formula  symmetry  case  theory  remark  result
conversion of adsorbed Cp to adsorbed CHCHCHCHCH on Ir(100)  -  -  RPBE//rev-vdW-DF2  -  forward activation barrier from the adsorbed reactant 0.98 eV
hafnium(IV) oxide  Pca21  complex of hydrogen at an interstitial site and a titanium-on-hafnium substitution, charge -3, spin 1, about C1 symmetry, nucleus: Ti with 7 O at 2.18 to 2.41 Å, part of the defect and with the most spin  DD-PBE0 on HSE06 geometries  transition-metal guests' couplings missed their lab check; the electron may be partly the host's own; the orbital term is left out, and may be large  A_dip(⁴⁷Ti) (A∥ = A_iso + 2A_dip) -2.04 MHz
S substituting for Al at the coincidence interface of Al3Sc(111) with N-terminated TiN(111)  -  one solute atom per 0.87 nm², matched at 1:4 surface cells, rotated by 0°, TiN strained by -3.4% and -3.4%  DFT-PBEsol  the same calculation in r2SCAN missed its lab check; an idealized interface, with no sites tried inside the TiN; the conductor would break within itself first  Rice-Wang strengthening energy per solute atom (positive = strengthening, negative = embrittling), solute remaining on the TiN surface -0.08 eV
3C-carborundum  F-43m  complex of a silicon vacancy defect and a nitrogen-on-carbon substitution, in its lowest form at each charge  DD-r2SCAN  the spin is unsure; not checked against measurements  E(0/-) - E_VBM 1.80 eV; dε(0/-1)/dP, referenced to the VBM -6 meV/GPa; d[E_C − ε(0/-1)]/dP 4 meV/GPa
α-cristobalite SiO2(101) slab with 4.9 single Si–OH groups per square nanometer of surface  -  reaction O-Ge(OEt)3* + Te(SiMe3)2 → O-Ge(OEt)2(Te(SiMe3))* + SiMe3(OEt) (ligand swap with a co-reactant; following O-H* + Ge(OEt)4 → O-Ge(OEt)3* + EtOH; the grafted Ge is bonded to one O of the surface), 1.63 nm² cell  RPBE//r2SCAN+rVV10  not checked against measurements  reaction barrier with respect to the adsorbed initial state 1.58 eV; E(TS) − E(separated reactants) 2.12 eV; back-reaction barrier from the surface-bound products 2.29 eV; maximum rise in energy from any state to a later one on the full reaction and desorption profile 2.12 eV
the gas-phase dissociative electron attachment e⁻ + BMe2(CH2SiMe3) → BMe2⁻ + CH2SiMe3  -  -  r2SCAN-D4//ωB97X-D3(BJ)  not checked against measurements  thermochemical threshold E_th(0 K) 4.31 eV
wurtzite GaN with P on 2.08% of the anion sites  -  stress-free, Ga48PN47 cell  r2SCAN+rVV10  -  ρ 6.094 g/cm3; effective polar phonon frequency normal to the c axis 551 cm⁻¹; effective polar phonon frequency along c 528 cm⁻¹
the reaction Al(dmap)(CH3)2* → Al(CH3)2* + dmap* on Al/Ni-terminated NiAl(110) precovered with 2.4 dmap per nm²  -  1.64 nm² cell, dmap: 1-dimethylamino-2-propoxide  r2SCAN+rVV10//rev-vdW-DF2  the same calculation in rev-vdW-DF2 missed its lab check on clean surfaces' barriers; the layer has a lower arrangement that the search missed; the layer rearranges into a higher form than its reference, and a lower one may exist  forward activation barrier from the adsorbed reactant 1.64 eV; transition-state energy referenced to the vapour-phase reactant 1.07 eV